First-principles data

TiTaSn₄ in I4/mcm; MGGAC; density of electronic states g(E) within roughly 0.4 eV on either side of the Fermi level 0.581 states/eV per atom
LaTaO4 in Cmc21, Sc substituting for Ta, 1 in 4; TASK; net spin magnetic moment per cell 2 Bohr magnetons; maximum local spin moment 0.714 Bohr magnetons